{"compound": "Cu diffusion along the coincidence interface of Ru(0001) with N-terminated WC-type TaN(0001)", "system": "16:13 supercell match, relative rotation 13.9°, with the strain (2.2% and 2.2%) applied to TaN", "method": "DFT-r2SCAN", "remark": "this method missed its lab check; an idealized interface; not relaxed in its magnetic state", "activation energy including any defect formation (along [2-1-10]) [eV]": 2.54, "activation energy including any defect formation (along [01-10]) [eV]": 2.54, "activation energy in the easiest direction minus the bulk's [eV]": -2.20, "activation energy in the easiest direction minus the bulk's, plus the segregation energy [eV]": -3.10}
{"compound": "Ti diffusion along the Σ11 (332)[1-10] symmetric tilt grain boundary in fcc Al", "method": "DFT-r2SCAN", "remark": "this method missed its lab check", "activation energy including any defect formation (along [1-10]) [eV]": 1.71, "activation energy including any defect formation (along [11-3]) [eV]": 2.13}
{"compound": "diffusion of silicon in bulk ruthenium", "method": "RPBE", "remark": "the same calculation in r2SCAN missed its lab check", "activation energy including any defect formation [eV]": 4.01}
{"compound": "O diffusion along the coincidence interface of Cu(111) with Ta-terminated trigonal Ta2N(0001)", "system": "13:9 supercell match, relative rotation 13.9°, with the strain (-1.2% and -1.2%) applied to Ta2N", "method": "DFT-r2SCAN", "remark": "this method missed its lab check; an idealized interface", "activation energy including any defect formation (along [-101]) [eV]": 1.47, "activation energy including any defect formation (along [1-21]) [eV]": 1.47, "activation energy in the easiest direction minus the bulk's [eV]": 0.88, "activation energy in the easiest direction minus the bulk's, plus the segregation energy [eV]": -1.66}
{"compound": "phosphorus diffusing along a symmetric Σ3 (112)[1-10] tilt boundary in FCC rhodium", "method": "DFT-PBEsol", "remark": "the same calculation in r2SCAN missed its lab check", "activation energy including any defect formation (along [1-10]) [eV]": 1.27, "activation energy including any defect formation (along [11-1]) [eV]": 2.67, "activation energy in the easiest direction minus the bulk's [eV]": -1.24, "activation energy in the easiest direction minus the bulk's, plus the segregation energy [eV]": -2.51}
{"compound": "C diffusion in bulk fcc Au", "method": "DFT-r2SCAN", "remark": "this method missed its lab check", "activation energy including any defect formation [eV]": 0.52}
{"compound": "P grain-boundary diffusion in fcc Ir along the Σ5 (310)[001] symmetric tilt boundary", "method": "DFT-PBEsol", "remark": "the same calculation in r2SCAN missed its lab check", "activation energy including any defect formation (along [001]) [eV]": 1.77, "activation energy including any defect formation (along [1-30]) [eV]": 1.80, "activation energy in the easiest direction minus the bulk's [eV]": -0.81, "activation energy in the easiest direction minus the bulk's, plus the segregation energy [eV]": -3.07}
{"compound": "Si migration along the Ti-terminated Rh(111)/TiN(111) coincidence interface", "system": "16:13 supercell match, relative rotation 13.9°, with the strain (-0.4% and -0.4%) applied to TiN", "method": "DFT-PBEsol", "remark": "the same calculation in r2SCAN missed its lab check; an idealized interface", "activation energy including any defect formation (along [-101]) [eV]": 2.97, "activation energy including any defect formation (along [1-21]) [eV]": 2.97, "activation energy in the easiest direction minus the bulk's [eV]": -0.27, "activation energy in the easiest direction minus the bulk's, plus the segregation energy [eV]": -0.27}
{"compound": "Mn migration along a Σ3 [1-10](111) symmetric tilt boundary of bcc-Mo", "method": "DFT-r2SCAN", "remark": "this method missed its lab check", "activation energy including any defect formation (along [1-10]) [eV]": 2.02, "activation energy including any defect formation (along [11-2]) [eV]": 2.02, "activation energy in the easiest direction minus the bulk's [eV]": -2.34, "activation energy in the easiest direction minus the bulk's, plus the segregation energy [eV]": -2.90}
{"compound": "diffusion of bismuth in bulk copper", "method": "DFT-PBEsol", "remark": "the same calculation in r2SCAN missed its lab check", "activation energy including any defect formation [eV]": 1.56}
{"compound": "S diffusion along the Si-terminated 3C-SiC(111)/Ir(111) coincidence interface", "system": "4:3 supercell match, relative rotation 30°, with the strain (1.9% and 1.9%) applied to SiC", "method": "RPBE", "remark": "the same calculation in r2SCAN missed its lab check; an idealized interface", "activation energy including any defect formation (along [-101]) [eV]": 2.41, "activation energy including any defect formation (along [1-21]) [eV]": 2.41, "activation energy in the easiest direction minus the bulk's [eV]": -0.21, "activation energy in the easiest direction minus the bulk's, plus the segregation energy [eV]": -1.29}
{"compound": "Hf diffusion along the coincidence interface of Cu(111) with N-terminated TiN(111)", "system": "matched at 4:3 surface cells, rotated by 30°, TiN strained by -2.4% and -2.4%", "method": "DFT-r2SCAN", "remark": "this method missed its lab check; an idealized interface", "activation energy including any defect formation (along [-101]) [eV]": 3.80, "activation energy including any defect formation (along [1-21]) [eV]": 3.80}
{"compound": "W self-diffusion along the Σ3 (112)[1-10] symmetric tilt grain boundary in bcc W", "method": "DFT-r2SCAN", "remark": "this method missed its lab check", "activation energy including any defect formation (along [1-10]) [eV]": 4.85, "activation energy including any defect formation (along [11-1]) [eV]": 4.60, "activation energy in the easiest direction minus the bulk's [eV]": -0.89}
{"compound": "F diffusion along the coincidence interface of Cu(111) with bcc Ta(110)", "system": "14:10 coincidence cell, rotation angle 10.2°, Ta strained by 3.1% and -2.7%", "method": "DFT-r2SCAN", "remark": "this method missed its lab check; an idealized interface", "activation energy including any defect formation (along [-101]) [eV]": 1.33, "activation energy including any defect formation (along [1-21]) [eV]": 1.33, "activation energy in the easiest direction minus the bulk's [eV]": 0.23, "activation energy in the easiest direction minus the bulk's, plus the segregation energy [eV]": -1.42}
{"compound": "As diffusion along the coincidence interface between Rh (111) and the Al-terminated (0001) face of α-Al2O3", "system": "3:1 supercell match, relative rotation 30°, with the strain (-2.2% and -2.2%) applied to Al2O3", "method": "DFT-r2SCAN", "remark": "this method missed its lab check; an idealized interface; the cell's two interfaces act on each other across the thin layer", "activation energy including any defect formation (along [-101]) [eV]": 1.51, "activation energy including any defect formation (along [1-21]) [eV]": 1.51, "activation energy in the easiest direction minus the bulk's [eV]": -1.23, "activation energy in the easiest direction minus the bulk's, plus the segregation energy [eV]": -1.78}
{"compound": "F diffusion along the coincidence interface of Ir(111) with N-terminated TiN(111)", "system": "matched at 16:13 surface cells, rotated by 13.9°, TiN strained by 0.8% and 0.8%", "method": "RPBE", "remark": "the same calculation in r2SCAN missed its lab check; an idealized interface", "activation energy including any defect formation (along [-101]) [eV]": 2.00, "activation energy including any defect formation (along [1-21]) [eV]": 2.00, "activation energy in the easiest direction minus the bulk's [eV]": -0.81, "activation energy in the easiest direction minus the bulk's, plus the segregation energy [eV]": -4.23}